{"formula": "LaCsTe₂", "sg": "P6₃/mmc", "xc": "DFT (r2SCAN)", "lowest optical-branch frequency at the BZ center (negative for an imaginary mode) [cm^-1]": 19.54}
{"formula": "Ca2SnO4", "sg": "Pbam", "case": "+1.5% biaxial strain in the (001) plane", "xc": "hybrid DFT (HSE06)", "calculated Eg [eV]": 4.49, "experimental value": "unstrained Ca2SnO4 (Pbam): band gap 5.05 eV"}
{"formula": "CoPt₆Si₇", "sg": "P4/mmm", "xc": "hybrid DFT (HSE06)", "calculated Eg [eV]": 0.00}
{"formula": "CoFe₃Hf₄", "sg": "Pmmm", "xc": "optPBE-vdW", "DOS near EF (about ±0.2 eV) [states/eV per atom]": 0.602, "spin polarisation of the electronic states near the Fermi level [%]": 41.24, "largest on-site spin moment [Bohr magnetons]": 0.584}
{"formula": "Be₃MgSe₄", "sg": "P-43m", "case": "biaxially strained by +3% in the (001) plane", "xc": "WC", "calculated smallest direct gap [eV]": 2.365}
{"formula": "Pd2Ni3In2", "sg": "C2/m", "xc": "TASK", "DOS near EF (about ±0.2 eV) [states/eV per atom]": 0.611}
{"formula": "Ga2As2Se3Te3", "sg": "P2/m", "case": "+1% uniaxial strain along [010]", "xc": "DFT-PBEsol", "volume per atom [A^3/atom]": 24.2}
{"formula": "Te₂O₂SeS", "sg": "Pm", "xc": "HSE06+D3", "maximum first-shell bond length around sulfur [Å]": 2.487}
{"formula": "Na₅RbAs₂", "sg": "P3m1", "xc": "DFT-PBEsol", "lowest optical-branch frequency at the BZ center (negative for an imaginary mode) [cm^-1]": 49.69}
{"formula": "Ta₂W₆Cr₃", "sg": "C2/m", "xc": "PET-OMat-S (machine-learned potential)", "volume per atom [A^3/atom]": 15.4}
{"formula": "CoFe", "sg": "Pmma", "xc": "PET-OMat-S (machine-learned potential)", "remark": "not the ground state", "ΔEf [eV per atom]": 0.06}
{"formula": "GaAlN₂", "sg": "P3m1", "case": "under uniaxial strain of -2.4% in the [11-20] direction", "xc": "MACE-MPA-0+D3(BJ) (machine-learned potential)", "strain energy per atom [meV/atom]": 5.694, "axial stress under uniaxial loading (tensile positive) [GPa]": -7.107}
{"formula": "Sc₄AsO₄", "sg": "I4/m", "xc": "DFT (r2SCAN)", "volume per atom [A^3/atom]": 13.6}
{"formula": "InCsSe₂", "sg": "C2/c", "xc": "SevenNet-l3i5+D3(BJ) (machine-learned potential)", "VRH shear modulus G [GPa]": 5.65, "Hill-averaged Young's modulus [GPa]": 14.88, "VRH Poisson's ratio": 0.316, "longitudinal acoustic velocity (polycrystalline average) [km/s]": 2.142, "polycrystalline transverse sound velocity [km/s]": 1.111, "Debye temperature from elastic wave velocities [K]": 111.3}
{"formula": "La4Ni3O8", "sg": "I4/mmm", "case": "at 2 GPa", "xc": "DFT (r2SCAN)", "relative volume variation [%]": -1.307}
{"formula": "SnTe₂", "sg": "Pa-3", "case": "initial structure: pyrite", "xc": "DFT (LDA)", "remark": "doubtful", "DOS near EF (about ±0.4 eV) [states/eV per atom]": 0.555}